Simulation summary

The removal of one surface atom as GaCl3(g) on OH/H2O-terminated GaN(0001) (3:1, one ligand on every top Ga) after HCl adsorption at 3.8 nm⁻² (1.05 nm² cell) was studied in HSE06//r2SCAN+rVV10 (remark: not checked against measurements; a rebuilt layer, which a real surface needn't reach; an upper bound; the polar slab has an unscreened field; the starting surface has a lower form), where its lowest removal energy found among the sites, with any ligands supplied by the surface equals 3.80 eV.
Within RPBE//r2SCAN+rVV10, the removal of one surface atom as ZrF4(g) on ZrN(100) + 19.1 F/nm² (adsorbed on the bare surface) (0.84 nm² cell) (remark: not checked against measurements; a rebuilt layer, which a real surface needn't reach; an upper bound; the slab may be too thin) is found to have a lowest removal energy found among the sites, with any ligands supplied by the surface of -0.04 eV.
Within rev-vdW-DF2//r2SCAN+rVV10, the removal of one surface atom as SiH(g) on initially bare 4H-SiC(11-20) after adsorption of 11.2 H per nm² (1.07 nm² cell) (remark: not checked against measurements; an upper bound) is found to have a lowest removal energy found among the sites, with any ligands supplied by the surface of 9.16 eV.
Within r2SCAN+rVV10, the removal of one surface atom as Si(g) on Si0.5Ge0.5(100)-(2×1):H surface (one H on each dimer atom) with 19.6 O per nm² then adsorbed (1.23 nm² cell) (remark: not checked against measurements; a rebuilt layer, which a real surface needn't reach; an upper bound; one random arrangement of the alloy) is found to have a lowest removal energy found among the sites, with any ligands supplied by the surface of 8.29 eV.
Within r2SCAN+rVV10, the removal of one surface atom as SiCl4(g) on Si(111), with one OH on each top Si atom, after replacing 5.2 OH per nm² by Cl (1.15 nm² cell) (remark: not checked against measurements; an upper bound) is found to have a lowest removal energy found among the sites, with any ligands supplied by the surface of 6.47 eV.
The removal of one surface atom as TiF4(g) on fluorinated anatase TiO2(001), with 4.7 terminal F per nm², after adsorbing 1.6 HF per nm² (1.28 nm² cell) was studied in RPBE//r2SCAN+rVV10 (remark: not checked against measurements; a rebuilt layer, which a real surface needn't reach; an upper bound), where its lowest removal energy found among the sites, with any ligands supplied by the surface equals 1.13 eV.
Within rev-vdW-DF2//r2SCAN+rVV10, the removal of one surface atom as Rh(g) on initially bare Rh(100), after adsorbing 7.0 Cl per nm² (1.15 nm² cell) (remark: not checked against measurements; an upper bound; its electronic state is in doubt; r2SCAN+rVV10's magnetism here may be an artefact) is found to have a lowest removal energy found among the sites, with any ligands supplied by the surface of 6.06 eV.
The removal of one surface atom as TaF5(g) on clean (100) surface of cubic TaN after uptake of 10.4 F atoms/nm² (0.77 nm² cell) was studied in RPBE//r2SCAN+rVV10 (remark: not checked against measurements; an upper bound; r2SCAN+rVV10's magnetism here may be an artefact; the starting surface has a lower form), where its lowest removal energy found among the sites, with any ligands supplied by the surface equals 1.36 eV.
Within rev-vdW-DF2//r2SCAN+rVV10, the removal of one surface atom as SiF4(g) on α-quartz SiO2(0001) with 9.7 F per nm², after replacing 2.8 O per nm² by 2 F each (1.44 nm² cell) (remark: not checked against measurements; an upper bound) is found to have a lowest removal energy found among the sites, with any ligands supplied by the surface of 1.60 eV.
The removal of one surface atom as H2O(g) on initially bare tetragonal SrTiO3(001), SrO-ended, after adsorbing 9.9 HBr per nm² (1.21 nm² cell) was studied in r2SCAN+rVV10 (remark: not checked against measurements; a lower structure may exist; a rebuilt layer, which a real surface needn't reach; an upper bound), where its lowest removal energy found among the sites, with any ligands supplied by the surface equals 1.88 eV.
Within r2SCAN+rVV10, the removal of one surface atom as MgBr2(g) on hydroxylated MgO(111) (13.1 bridging OH/nm²) after OH → Br exchange at 13.1 sites per nm² (0.92 nm² cell) (remark: not checked against measurements; a rebuilt layer, which a real surface needn't reach; an upper bound) is found to have a lowest removal energy found among the sites, with any ligands supplied by the surface of 2.66 eV.
The removal of one surface atom as SiCl4(g) on amorphous Si2N2O functionalized with 1.7 NH2, 3.4 OH and 3.4 NH nm⁻², plus 5.1 adsorbed HCl nm⁻² (1.18 nm² cell) was studied in r2SCAN+rVV10 (remark: not checked against measurements; a rebuilt layer, which a real surface needn't reach; an upper bound; one patch of a glass that a learned potential made; the starting surface has a lower form), where its lowest removal energy found among the sites, with any ligands supplied by the surface equals 8.19 eV.